First-principles data

| Formula | Space group | Case | experiment | Method | Remark | m_e* [m_e] |
|---|---|---|---|---|---|---|
| Ge3N4 | P31c | +1.2% uniaxial strain along [0001] | - | GGA-PBEsol | - | 0.25 |
| Na₆SiWO₈ | P2, monoclinic | +0.5% (100) biaxial strain | - | GGA-PBEsol | doubtful | 3.47 |
| Li₄ZrTiSi₂O₁₀ | P4mm, tetragonal | +2.4% biaxial strain parallel to (001), zero out-of-plane strain | - | GGA-PBEsol | - | 2.10 |
| zinc-blende aluminum arsenide | F4̄3m, cubic | +1% biaxial strain parallel to (001), zero out-of-plane strain | unstrained AlAs (F-43m): electron mass = 0.34 m_e (300 K, density-of-states, per valley) | WC | doubtful: the result may have an error that comes from the set-up or the analysis | 0.33 |